DFT results

compound & method & C–H distance in the transition state, breaking bond [angstrom] & ν‡ (magnitude of the imaginary frequency, fixed slab) [cm-1] & Bader charge on the adsorbate in the transition state (net) [e] & ZPE correction to E_a,fwd [eV] \\
\hline
CH2CH(a) → CH2C(a) + H(a) on the Ru(0001) facet & rev-vdW-DF2 & 1.52 & 733 & -0.49 & -0.09 \\
CH2CH(CH)O(a) → CH2CH(C)O(a) + H(a) on the Mo(321) facet & rev-vdW-DF2 & 1.49 & 862 & -1.93 & -0.16 \\
CH3CNH(a) → CH2CNH(a) + H(a) on the Rh(111) facet & rev-vdW-DF2 & 1.54 & 845 & -0.29 & -0.14 \\
CH3N(CH2)NH2(a) → CH2N(CH2)NH2(a) + H(a) on the Ir(111) facet & rev-vdW-DF2 & 1.47 & 795 & 0.16 & -0.14 \\